{"formula": "SnPbSe₂(112̄0) surface", "sg": "R3̄m", "case": "6.4 Å film", "xc": "LDA", "E_vac − E_VBM [eV]": 4.4}
{"formula": "InZnPS(112̄0) surface", "sg": "R3m", "case": "8.0 Å film", "xc": "HISS", "electron affinity (EA) [eV]": 3.5}